{"compound": "electron-attachment-induced dissociation of gaseous PdBr into Pd⁻ and a neutral bromine atom", "method": "PBE0-D3(BJ)//ωB97X-D3(BJ)", "remark": "not checked against measurements; includes a large, rough spin-orbit shift", "E_th (thermochemical, 0 K) [eV]": 1.97}
{"compound": "InCl2⁻ formation by electron attachment to gas-phase InCl2Br with loss of a neutral bromine atom", "method": "ωB97M-V//ωB97X-D3(BJ)", "remark": "not checked against measurements", "E_th (thermochemical, 0 K) [eV]": -0.18}
{"compound": "gas-phase dissociative ionization e⁻ + GeF4(NHMe2) → GeF4⁺ + HNMe2 + 2 e⁻", "method": "r2SCAN-D4//ωB97X-D3(BJ)", "remark": "not checked against measurements", "E_th (thermochemical, 0 K) [eV]": 15.34}
{"compound": "the gas-phase dissociative ionization e⁻ + [AlMe2(OiPr)]2 → AlMe2(OiPr)⁺ + AlMe2(OiPr) + 2 e⁻", "method": "ωB97M-V//ωB97X-D3(BJ)", "remark": "not checked against measurements", "E_th (thermochemical, 0 K) [eV]": 11.56}